[DFT-r2SCAN] monoclinic AuGaS2 in Cc: largest linear electro-optic coefficient = 3.08 pm/V, maximum electro-optic figure of merit n³r = 55.7 pm/V, maximum electro-optic figure of merit n³r/ε (ε along the field) = 6.22 pm/V
[DFT-r2SCAN] monoclinic O6Sc3Y in P2_1/m: temperature coefficient of the valence band edge at 300 K (fixed lattice) = 0.17 meV/K, zero-point shift ΔE_VBM without lattice expansion = 226 meV, valence band edge shift at 300 K (fixed lattice) = 245 meV
[r2SCAN+rVV10] orthorhombic PdRb2Te2 in Immm, at T = 300 K: cubic anharmonic force as a percentage of the harmonic force at classical thermal displacements = 23, percentage share of four-phonon interactions in the scattering of heat-conducting phonons = 13, percentage of κ_lat carried by phonon coherences = 4
[DFT-r2SCAN] distorted antiperovskite AsCa3N, at T = 600 K: frequency at which the normalised accumulated lattice thermal conductivity reaches 50% = 137 cm^-1, frequency at which the normalised accumulated lattice thermal conductivity reaches 90% = 398 cm^-1